| Crystal | Symmetry | Case | Functional | ⁶⁹Ga quadrupolar coupling constant C_Q [MHz] | Voronoi spin population of the atom [electrons] |
|---|---|---|---|---|---|
| beta-gallia | C2/m | pair made of a lithium atom occupying a gallium lattice site and an iron atom occupying a gallium lattice site, charge 0, spin 5/2, on the Ga site with 4 O at a mean 1.84 Å and the Ga site with 6 O at a mean 2.00 Å, about C1 symmetry, nucleus: Ga with 6 O at 1.92 to 2.09 Å, 5.61 Å from the atom with the most spin | r2SCAN on HSE06 geometries | 12.2 | -0.007 |
| GaN (gallium(III) nitride) | - | rhodium interstitial defect, charge 0, spin 1/2, about C1 symmetry, nucleus: Ga with 4 N at 1.89 to 2.12 Å and 1 Rh at 2.30 Å, 2.3 Å from the atom with the most spin | r2SCAN on HSE06 geometries | 41.5 | 0.000 |